Calculated properties

- Y₅GeAs₄ in I4/m: r2SCAN meta-GGA states at the Fermi level per eV per atom of its element (Y 4d) 0.24, states at the Fermi level per eV per atom of its element (Ge 4s) 0.004, states at the Fermi level per eV per atom of its element (Ge 4p) 1.33, states at the Fermi level per eV per atom of its element (As 4s) 0.003, states at the Fermi level per eV per atom of its element (As 4p) 0.24
- PdC₁₀N₂H₁₀Cl₆ in P1̄: r2SCAN+rVV10 shifted to the HSE06 gap refractive index at 589 nm (at 32° from a) 1.62, refractive index at 589 nm (at 33° from c) 1.93, refractive index at 589 nm (at 39° from b) 2.00
- BPS₄ in P222: r2SCAN+rVV10 energy above hull 12 meV/atom, cohesive energy 4.05 eV/atom, density 2.22 g/cm³; vs experiment: BPS4 (α, orthorhombic, I222): density = 2.12 g/cm³ (calculated from measured lattice parameters, X-ray)
- CsCu2Sc3Se6 in C2/m: r2SCAN meta-GGA distance to the next valence band 0.19 eV
- Gd₂NiO₄ in I4/mmm: HSE06 hybrid DFT sizes of the largest moments within atomic spheres (Gd) 6.84 μB, sizes of the largest moments within atomic spheres (Ni) 1.60 μB
- HoCo₃Cu₂ in P6/mmm: r2SCAN meta-GGA elastic constant (C11) 223 GPa, elastic constant (C12) 102 GPa, elastic constant (C13) 80.1 GPa, elastic constant (C33) 212 GPa, elastic constant (C44) 50.4 GPa
- Tl₂CdBr₂Cl₂ in Ama2: r2SCAN shifted to the HSE06 gap+SOC refractive index at long wavelengths 2.06, electronic permittivity 4.23, refractive index at 589 nm 2.14, birefringence at long wavelengths 0.041, birefringence at 589 nm 0.047, Abbe number 17
- La6Ge2BiSe3 in C2/m: r2SCAN+rVV10 volume 30.6 Å³ per atom